DFT results

Formula & Symmetry & Case & Theory & Density of states within about 0.4 eV of the Fermi energy [states/eV per atom] \\
\hline
Hf3Co2Ga4 & P3 & neutral cobalt vacancy (next to 3 Ga and 6 Hf), 27-atom cell & BEEF-vdW & 0.508 \\